1. RhPd2Au3Be4 (Amm2): HSE06 hybrid DFT computed energy gap 0.00 eV
2. pyrite-type PtSb2 (Pa-3): HSE06 hybrid DFT computed energy gap 0.07 eV [measured: band gap = 0.11 eV (pyrite, little temperature dependence up to room temperature)]